Computed values

At the hybrid DFT (HSE06) level, Cu2BeSiTe4 [I-42m] shows a calculated minimum direct band gap of 1.10 eV, a bandgap calculated with spin–orbit coupling (SOC) of 0.65 eV, a density of 5.56 g/cc and a ΔE vs. competing phases of 19 meV/atom.
According to hybrid DFT (HSE06), Mg4Mo2O9 [C2/c] has a calculated minimum direct band gap of 1.92 eV, a bandgap calculated with spin–orbit coupling (SOC) of 1.84 eV and a density of 4.53 g/cc.
At the hybrid DFT (HSE06) level, Ba2SiTe2Se2 [P21/m] shows a calculated minimum direct band gap of 2.32 eV.
According to hybrid DFT (HSE06), RhAsSe [P213] has a calculated minimum direct band gap of 1.96 eV.